{"formula": "(101) twin interface in monoclinic ZrO2", "xc": "DFT (r2SCAN)", "remark": "a lower structure may exist", "shortest O–O interatomic distance [angstrom]": 2.49, "shortest O-Zr distance [angstrom]": 2.03, "shortest Zr–Zr interatomic distance [angstrom]": 3.32}
{"formula": "(212) twin boundary in rutile SnO2", "xc": "DFT (r2SCAN)", "shortest O–O interatomic distance [angstrom]": 2.46, "shortest O-Sn distance [angstrom]": 1.97, "shortest Sn–Sn interatomic distance [angstrom]": 2.95}